| formula | system | functional | force pulling the SiF2 back (at 14.33 fs) [eV/Å] | force pulling the SiF2 back (at 28.68 fs) [eV/Å] | force pulling the SiF2 back (at 48.59 fs) [eV/Å] | force pulling the SiF2 back (at 87.82 fs) [eV/Å] | force pulling the SiF2 back (at 149.93 fs) [eV/Å] | force pulling the SiF2 back (at 198.97 fs) [eV/Å] |
|---|---|---|---|---|---|---|---|---|
| pristine Si(100) in the p(2×2) buckled-dimer reconstruction after an uptake of 10.2 F atoms nm⁻² | recoil ejection of SiF2 from the surface, 5.413 eV of recoil energy imparted along the outward normal to the entire SiF2 moiety, attached via 2 Si–Si bonds with its Si lying 1.49 Å beneath the topmost atom, 1.18 nm² simulation cell, 0 K, single run | r2SCAN molecular dynamics | 2.83 | 3.27 | 3.17 | 0.85 | -0.20 | -0.13 |